| compound | symmetry | method | result |
|---|---|---|---|
| cubic Mg$_2$Si | - | the RPA on a second structure type (on r2SCAN's orbitals) | RPA total energy of the rutile-type polymorph relative to this structure 220 meV atom⁻¹; absolute RPA energy difference from the rutile structure 220 meV atom⁻¹ |
| BaSeF | No. 12 | r2SCAN+rVV10 | density 5.40 g/cm³; E$_{compound}$ − E$_{competing}$ phases -15 meV atom⁻¹; cohesive energy per atom 4.89 eV/atom |
| Fe7Al | I4/mmm | r2SCAN | formation energy -0.10 eV/atom |
| Nb3Ga2C | P4132 | PBEsol+DMFT at 600 K with a fixed double counting, paramagnetic | DMFT bandgap E$_g$ in the PM phase 0.0 eV; m*/m$_{band}$ (DMFT) 1.10; Sommerfeld coefficient γ per formula unit from DMFT 3.3 mJ/(mol K²); largest instantaneous local magnetic moment along one axis from DMFT 1.69 μB; maximum persistent local magnetic moment along one axis in the paramagnetic state (DMFT) 0.00 μB |
| Gd3InO6 | R-3 | HSE06 | largest local moment 6.86 μB; volume magnetization μ$_{0M}$ 0.00 T; min(E$_{non}$-FM) − E$_{FM}$ -2 meV per magnetic atom |
| TaRu$_7$(10$\bar{1}$0) | No. 187 | r2SCAN | specific surface energy 2.81 J/m² |
| Sr2MnSn2O8 | C2/m | r2SCAN+U | bulk modulus K 116 GPa |
| AlSiCN | No. 31 | diffusion Monte Carlo on cohesion (with LDA's fixed nodes) | atomisation energy per atom calculated with diffusion QMC 6.10 eV/atom |